Simulation summary

Formula, Symmetry, Case, Functional, Remark, Result, measured
CaPdGeSi2, No. 107, -, SCAN, doubtful: it includes the strain energy of another functional's geometry, energy of formation -0.5 eV per atom, -
Li5BrI4, No. 139, -, PBEsol+D3(BJ), -, calculated band gap 4.5 eV, -
Cd2HgMgSSe3, No. 6, -, HISS, -, calculated band gap 1.9 eV, -
ZrW3B4, No. 25, -, PET-OMAD-S (machine-learned potential), -, energy of formation -0.5 eV per atom, -
Mg2PtSi2, No. 127, -, PET-OMAD-S (machine-learned potential), -, energy of formation -0.5 eV per atom, -
SrPdAg4, No. 216, -, PBEsol, -, resistivity at 300 K 16 μΩ cm, -
MgPtTe, F-43m, -, PBEsol, -, "elastic constant C44 32.29 GPa; Drude plasma energy (mean over directions) 2.955 eV; resistivity times mean free path, ρλ (mean over directions) 37.42 10⁻¹⁶ Ω m²; Poisson's ratio (Hill average) 0.360; longitudinal speed of sound in a polycrystal 3.919 km/s; transverse speed of sound in a polycrystal 1.831 km/s", -
L12 Fe3Pt, -, under biaxial strain of +2.4% in the (110) plane, r2SCAN+rVV10, -, net moment 2.3 μB per atom, "unstrained Fe3Pt (Cu3Au type, Pm-3m): saturation moment per atom 2.24 μB (0 K, ordered state)"
scheelite-type BaWO4, -, -, PBEsol, -, energy of formation -2.7 eV per atom, formation enthalpy -402 kcal/mol (298 K)
Fe3IrN, Pm-3m, -, PBEsol, -, net moment 1.4 μB per atom, -
TiVGe, No. 25, -, PBEsol, -, transverse speed of sound in a polycrystal 2.658 km/s; elastic Debye temperature 364.6 K, -
HfAlC2, No. 123, -, r2SCAN, -, lattice constant a 3.201 Å; lattice constant c 4.457 Å; density 8.347 g/cm³; mean distance to the nearest neighbour 2.228 Å; shortest distance from C to its first shell of neighbours 2.228 Å; longest distance from C to its first shell of neighbours 2.263 Å, -
Ga4Al3NAs6, R3m, -, r2SCAN0, -, volume 21 Å³ per atom, -
Mg3BeN2O, P4/mmm, -, r2SCAN, -, mean electron mass 0.28 electron masses, -
SrYScTe4, No. 10, -, GW (G0W0@r2SCAN), -, calculated smallest direct gap 1.699 eV, -
V2W3, R-3m, -, MACE-MPA-0 (machine-learned potential), -, volume 15 Å³ per atom, -
ZnTe, No. 216, -, r2SCAN, -, lattice constant a 6.114 Å; density 5.609 g/cm³; mean distance to the nearest neighbour 2.647 Å; mean distance from Zn to its 4 nearest neighbours 2.647 Å, "a = 6.09 Å (zincblende, 300 K), density 5.54 g/cm³ (286 K)"
CaCu2SiS4, No. 121, under uniaxial strain of +1.6% in the [100] direction, BLYP, -, "energy relative to the unstrained cell 0.734 meV/atom; uniaxial stress, positive in tension 0.727 GPa", -
BeIn2SiN4, No. 121, -, PBEsol, -, static permittivity 12, -
BeCd2Zn2Te5, R3m, -, HSE06, -, calculated smallest direct gap 1.825 eV; hole mass (harmonic mean over directions) 0.307 m_e, -
Hf4GaAlN2, P-6m2, -, r2SCAN+SOC, -, volume 15 Å³ per atom, -
BaSc2Ag3, No. 123, -, LDA, -, density of states within about 0.2 eV of the Fermi level 0.805 states/eV per atom, -
Nb4TiMo, No. 164, -, r2SCAN, -, resistivity at 300 K 35 μΩ cm, -
ZrMoN, No. 129, -, HSE06, without LO-TO splitting, top optical phonon 573 cm⁻¹, -